DFT results

| Formula | Space group | Case | Functional | Work function Φ [eV] |
|---|---|---|---|---|
| TaTe3 | P21/m | sheet, 2 layers | optB86b-vdW | 4.6 |
| LaScP2 | - | (11-20) surface slab, ~12 Å thick, indexed on the ordered crystal's axes, outermost La replaced by Lu | PBEsol | 4.1 |
| LaIrAl | - | (010) surface slab, ~8 Å thick, indexed on the ordered crystal's axes, outermost Al replaced by Ga | HSE06 | 3.0 |
| HfAuAg(100) slab | No. 129 | 10.3 Å thick film | PBEsol | 3.9 |
| Ni5GeAs2 | - | (001) surface slab, ~11 Å thick, indexed on the ordered crystal's axes, outermost As replaced by Bi | PBEsol | 4.1 |
| HfZr2N | Cmc21 | (100) surface, 4.8 Å film | PBEsol | 3.3 |
| RuNi2Cu(11-20) slab | No. 187 | 6.4 Å thick film | r2SCAN | 4.6 |
| BaTiRhP2(100) slab | No. 119 | 3.9 Å thick film | r2SCAN | 3.7 |